Formula, Symmetry, System, Method, Remark, Fermi contact term for ⁶⁹Ga [MHz], Axial hyperfine coupling constant b of ⁶⁹Ga (with A∥ = a + 2b) [MHz]
wurtzite GaN, P63mc, "Ca on Ga's site next to Li on Ga's site, charge -2, spin 1/2, about Cs symmetry, nucleus: Ga with 4 N at 1.90 to 1.96 Å, 1.9 Å from the atom with the most spin, mean of 2 alike", PBEsol on HSE06 geometries, the isotropic part lacks core polarization, -81.7, -1.81